Calculated properties

At the r²SCAN level, orthorhombic Hf₀.₅Zr₀.₅O₂ (space group Pbca, antipolar) (epitaxially strained to the (101) plane of the polar phase at -3% biaxial strain, in its own lowest-energy orientation, single Hf₁₆Zr₁₆O₆₄ SQS) (remark: not checked against measurements) shows a calculated band gap of 4.54 eV. At the r2SCAN+rVV10 level, a surface Cu atom (bonded to 9 Cu, and to C of the adsorbate; 0.1 Å above the adsorbate-free surface's top heavy atom; one of 5 alike) beside the adsorbed product of the step ZnEt* → Zn* + Et* (earlier: ZnEt2 dissociates at its bond to Et) on bare Cu(111) surface (coverage = 1.14/nm2) (remark: the product may have lower forms) shows a shortest bond length Cu-Cu of 2.44 Å, a longest bond length Cu-Cu of 2.57 Å and a bond length Cu-C (to the adsorbate) of 2.22 Å. At the r²SCAN level, a Zn atom (with a share of the trapped electrons; neighbours O at 1.93, 2.02 and 2.17 Å; nearest metal Zn at 2.43 Å; 1.61 Å from the defect) at an O vacancy with one H 2.6 Å away (charge -1; as H on metal; the missing O was bonded to 4 Zn; the metals nearest to the vacant site are Zn at 1.5 Å, Zn at 1.6 Å, Zn at 1.8 Å, Zn at 2.1 Å and Zn at 3.5 Å) in amorphous Ga-Zn oxide (Ga:Zn = 1:2) (remark: such values missed their lab check; a learned potential made the glass; metals trap two of the electrons, and in HSE06 such forms are almost never as stable as charge +1) shows a quadrupole coupling C_Q of ⁶⁷Zn of 27.8 MHz and a field-gradient asymmetry η of 0.54. According to HSE06, an N vacancy with added O near the interface of SiO2 on Si3N4 (model 2) (d_int = 0.0 Å (in a-Si₃N₄, from interface #1)) (remark: one site in one model; its rebonding leaves an atom further out short of a bond; not checked against measurements) has a binding energy (positive if bound) relative to a free O atom (charge +1 before and after) of 7.87 eV. According to RPBE-D3//r2SCAN+rVV10, MoCl5 adsorbed on hydroxylated wurtzite ZnO(0001), with 5.6 bridging OH per nm² (coverage 0.92 per nm², intact) (remark: not checked against measurements; partly dissociated, with a bond stretched by over 18%; the slab has an unscreened polarization field; at best metastable, as a reacted form is lower in r2SCAN+rVV10; a bond of the surface opens) has an adsorption energy (negative if bound) of -4.66 eV. According to rev-vdW-DF2, an ordered monolayer of the thiol C12H26S (R-SH → RS* + ½ H2, R = dodecyl) on clean cobalt (0001) surface (4.76 molecules/nm², 1 per cell) (remark: not checked against measurements) has a reaction energy per molecule (from the uncoated surface and the gas, negative if favourable) of -2.64 eV, a reaction energy per area (from the uncoated surface and the gas, negative if favourable) of -12.6 eV/nm² and a work function of the uncoated surface of 5.22 eV. According to HSE06 on r2SCAN+rVV10 geometries, NaCl-type ZnS with Ca substituting 41.7% of the cations (fully relaxed, single Zn₂₈Ca₂₀S₄₈ SQS) (remark: not checked against measurements) has a highest filled level relative to the wurtzite phase's (aligned at the anions) of 0.14 eV and a lowest empty level relative to the wurtzite phase's (aligned at the anions) of -0.04 eV. According to r2SCAN+rVV10, one HF molecule in glassy SiO_x at x = 1.75 (Si₄₀O₇₀ structural model) (guest stationary in the most stable position of one cell, its centre 2.74 Å from the nearest atom of the empty glass, nearest guest–host pair H–O at 1.77 Å) (remark: the glass is a bond-switching model) has a harmonic wavenumber of the guest with the glass held still (highest mode) of 3610 cm-1, a harmonic wavenumber of the guest with the glass held still (2nd highest mode) of 730 cm-1, a harmonic wavenumber of the guest with the glass held still (3rd highest mode) of 560 cm-1, a harmonic wavenumber of the guest with the glass held still (4th highest mode) of 180 cm-1, a harmonic wavenumber of the guest with the glass held still (5th highest mode) of 120 cm-1 and a harmonic wavenumber of the guest with the glass held still (6th highest mode) of 70 cm-1. At the ωB97M-V//r2SCAN+rVV10 level, the reaction Ga(HCOO)2* + F* → Ga vacancy + GaF(HCOO)2(g) at a top Ga atom (originally bonded to 6 F) on hexacoordinate site on the (011̄2) face of GaF₃ (surface unit cell of 2.01 nm²) (remark: not checked against measurements; a state may be metastable) shows a desorption energy of the etch product of 5.43 eV. According to optB86b-vdW, a bilayer of GaSe-type Ga2SSe (S-Ga-Ga-Se from the bottom) on SnS2 in AbC CaaC stacking (stacking order: bottom → top, anions: uppercase, in-plane lattices: strained to match) (remark: not checked against measurements) has an electrostatic potential step (vacuum above minus below) of 285.1 mV. At the HSE06 (partly with r2SCAN force constants) + T-matrix level, Pᵢ in c-boron arsenide (q = +1) (remark: not checked against measurements; from a small supercell, whose images affect the defect strongly) shows a lowest resonant phonon-scattering frequency (sharp or broad, from the scattering phase shifts) of 2.0 THz. According to PBEsol on HSE06 geometries, Hg_Ge in rutile germanium dioxide (space group #136) (charge -1, spin 1/2, about D2h symmetry, nucleus: O with 2 Ge at 1.83 to 1.85 Å and 1 Hg at 2.09 Å, 2.09 Å from the atom with the most spin, mean of 4 alike) has an isotropic ¹⁷O hyperfine coupling a of -46.3 MHz, an axial ¹⁷O hyperfine coupling b (A∥ = a + 2b) of -25.4 MHz, a quadrupole coupling eQVzz/h of ¹⁷O of 8.42 MHz and a net spin on the atom (in its Voronoi cell) of 0.152 electrons. According to HSE06 ΔSCF on r2SCAN+rVV10 geometries, an O atom (in C5HF6O2; bonded to C, and to Ga of the surface; O-C 1.38 Å, O-surface Ga 1.89 Å) of reacted hexafluoroacetylacetone (enol) (split into C5HF6O2 (on Ga and N) and H (on N)) on pristine GaN (101̄0) facet (coverage = 1.01/nm2) (remark: its lab check passed, but had no case like this; other products may be lower) has a core-level O 1s binding energy (from the vacuum level of the adsorbate-free surface, calibrated to one measured line) of 535.69 eV. According to DD-r2SCAN, the Hf_Si–S_O complex in α-quartz silica (space group #154) (lowest-energy structure taken separately for each charge) (remark: not checked against measurements) has a transition level above valence band (+1/0) of 3.94 eV, a pressure coefficient of the transition level's height above the valence band (+1/0) of 101 meV/GPa and a pressure coefficient of the transition level's depth below the conduction band (+1/0) of 28 meV/GPa. According to HSE06, C on O's site next to Ti on In's site in bixbyite In2O3 (space group Ia-3) (in its lowest form at each charge) (remark: the supercell may bias an open shell's anisotropy; not checked against measurements) has a transition level above the valence band top at a hydrostatic volume change of -1.5% (+2/+1) of 2.340 eV, a transition level above the valence band top at a hydrostatic volume change of +1.5% (+2/+1) of 2.444 eV, a transition level above the valence band top at -2% biaxial strain in the (001) plane in the most favourable orientation (+2/+1) of 2.337 eV, a transition level above the valence band top at +2% biaxial strain in the (001) plane in the most favourable orientation (+2/+1) of 2.449 eV, a transition level above the valence band top at -1% strain under uniaxial stress along [110] in the most favourable orientation (+2/+1) of 2.367 eV and a transition level above the valence band top at +1% strain under uniaxial stress along [110] in the most favourable orientation (+2/+1) of 2.392 eV. According to HSE06 + one-dimensional multiphonon theory, the Al_Zr–Hᵢ complex in HfZrO₄ (HZO) (space group #7) (spin state with total moment 0 μB for defect charge 0 and 1 μB for defect charge -1) (remark: one charge is never the lowest (negative U); from an extrapolated curve; such values missed their lab check badly, and real capture can be far faster) has a direct multiphonon capture cross-section at 300 K (electron capture at charge 0) of 2.2e-16 cm², a direct multiphonon capture cross-section at 150 K (electron capture at charge 0) of 4.3e-17 cm², a direct multiphonon capture cross-section at 450 K (electron capture at charge 0) of 5.3e-16 cm², a direct multiphonon capture coefficient at 300 K (electron capture at charge 0) of 1.9e-09 cm³/s and an activation energy of the capture cross-section near 300 K (electron capture at charge 0) of 0.06 eV.